Task: estimate the PBEsol result for Mo (space group Fm-3m) (remark: doubtful: the cell is unstable against strain in DFT).
Answer: elastic stiffness coefficient c11 128.2 GPa, elastic stiffness coefficient c12 317.8 GPa and elastic stiffness coefficient c44 0.33 GPa

Task: estimate the PBE+SOC result for fcc Rh (at 5 GPa).
Answer: DOS near E_F (about ±0.2 eV) 1.362 states/eV per atom and average Fermi velocity 5.759 10⁵ m/s

Task: estimate the PBEsol result for orthorhombic CoMnNi2 (space group Pmmm) (-1% strain applied along the [100] axis).
Answer: computed energy gap 0.0 eV

Q: What does PBE give for rhombohedral Al2InO6Sc (space group R3) (-1% (0001) biaxial strain)?
A: The CBM effective mass is 0.43 m₀.

Task: estimate the LDA result for hexagonal ordered Hf0.5Ti0.5N (space group P-6m2) (-3% (11-20) biaxial strain, out-of-plane dimension fixed) (remark: doubtful).
Answer: average Fermi velocity 4.555 10⁵ m/s

Task: estimate the r²SCAN result for cubic Br3CsGe (space group Pm-3m) (with the lattice vectors of CsSnBr3).
Answer: CBM effective mass 0.20 m₀

Task: estimate the r²SCAN result for ZrMo3C2N2 (space group P-3m1) (+1% biaxial strain in the (11-20) plane).
Answer: V/N 11 Å³/atom

Q: What does PBEsol give for ZrTa2B3 (space group P-3m1) (on the lattice of ZrTa2C3)?
A: The mean nearest-neighbour (NN) spacing is 2.242 Å and the average distance from the B site to its 6 nearest neighbors is 2.256 Å.

Q: What does r²SCAN give for L12 In3Y (remark: doubtful)?
A: The average Fermi velocity is 6.780 10⁵ m/s.

Task: estimate the PBE result for monoclinic AlInO3 (space group Cm).
Answer: V/N 12 Å³/atom

Task: estimate the PET-OMat-S (machine-learned potential) result for monoclinic ordered SnS0.75Te1.25 (space group Pm) (remark: doubtful: it includes the strain energy of another functional's geometry).
Answer: enthalpy of formation -0.2 eV/atom

Q: What does WC give for 2H-BaMnO3 (space group P63/mmc) (spins alternating (0001) planes)?
A: The total magnetic moment per atom is 0.0 μ_B/atom.

Q: What does PET-OMat-S+D3(BJ) (machine-learned potential) give for trigonal ordered SnS1.5Se0.5 (space group P3m1) (-2% (0001) biaxial strain)?
A: The elastic strain energy is 8.831 meV/atom and the half-trace of the in-plane stress tensor (compression negative) is -3.140 GPa.

Q: What does LDA give for orthorhombic AsGaInSb (space group Pmm2)?
A: The V/N is 28 Å³/atom.

Task: estimate the PBEsol result for tetragonal AuMgPd6 (space group P4/mmm) (+4.5% (110) biaxial strain).
Answer: unit-cell parameter a 3.937 Å, c-axis lattice parameter 8.200 Å, density 11.27 g/cm³, mean nearest-neighbour (NN) spacing 2.675 Å, minimum first-shell distance around Pd 2.675 Å and longest Pd bond length in the first coordination shell 2.888 Å

Task: estimate the WC result for orthorhombic CuInO (space group Cmme) (remark: doubtful).
Answer: DOS near E_F (about ±0.2 eV) 0.110 states/eV per atom

Q: What does PBE give for rhombohedral InMn2Ni4Sb (space group R-3m)?
A: The V/N is 14 Å³/atom.

Task: estimate the r²SCAN+SOC result for tetragonal NiSe (space group P4_2/mmc) (-1.5% strain applied along the [001] axis) (remark: doubtful: the average over energy may be far from the value at the Fermi level itself, and can even change the other way).
Answer: DOS near E_F (about ±0.2 eV) 0.328 states/eV per atom

Q: What does optB88-vdW give for Sn5ZnO6 (space group P4mm)?
A: The CBM effective mass is 0.39 m₀.

Q: What does revPBE give for hexagonal ordered Pt2Si0.5Ge0.5 (space group P-6m2) (remark: doubtful: it includes the strain energy of another functional's geometry)?
A: The enthalpy of formation is -0.3 eV/atom.

Q: What does HSE06 give for tetragonal ordered AlAs0.4Sb0.6 (space group I-4m2) (+1.5% (001) biaxial strain, out-of-plane dimension fixed)?
A: The computed energy gap is 1.5 eV.

Task: estimate the r²SCAN result for hexagonal CoSn (space group P6_3/mmc).
Answer: V/N 17 Å³/atom

Task: estimate the LDA result for monoclinic CdO6Zn5 (space group Cm) (+1.2% (100) biaxial strain).
Answer: half-trace of the in-plane stress tensor (compression negative) 2.647 GPa

Q: What does PBE+D3(BJ) give for trigonal BaCGeO (space group P3m1)?
A: The density is 5.584 g/cm³, the mean nearest-neighbour (NN) spacing is 2.094 Å, the unit-cell parameter a is 3.527 Å, the c-axis lattice parameter is 6.567 Å and the average distance from the Ba site to its 3 nearest neighbors is 2.406 Å.

Q: What does EAM (force field) give for cubic AgAu7 (space group Fm-3m)?
A: The incompressibility is 162 GPa.

Task: estimate the PBEsol result for kagome LuMn6Sn6 (space group P6/mmm).
Answer: enthalpy of formation -0.2 eV/atom

Task: estimate the PBE result for HfCrCN (space group R3m).
Answer: density 9.976 g/cm³, mean nearest-neighbour (NN) spacing 2.159 Å, unit-cell parameter a 3.162 Å, c-axis lattice parameter 14.79 Å and average distance from the Cr site to its 6 nearest neighbors 2.158 Å

Task: estimate the PBEsol result for monoclinic ClKO3.
Answer: ε(0) 5
Measurements on it find a static permittivity of 5.1 (298 K, at 2 MHz).

Task: estimate the mBJ result for LaSbSc2O6 (space group R32).
Answer: harmonic mean of the directional hole effective masses 1.624 m₀

Task: estimate the PBE result for hexagonal IrLi8O6 (space group P6_3cm).
Answer: density 3.861 g/cm³, mean nearest-neighbour (NN) spacing 1.940 Å, unit-cell parameter a 5.610 Å, c-axis lattice parameter 10.85 Å and average distance from the Ir site to its 4 nearest neighbors 2.008 Å

Task: estimate the PBEsol result for pyrite-type CdS2.
Answer: V/N 21 Å³/atom

Q: What does MACE-MPA-0 (machine-learned potential) give for monoclinic AsIn6P5 (space group Cm) (remark: without LO-TO splitting)?
A: The highest-frequency Γ mode without LO–TO splitting is 406 cm^-1.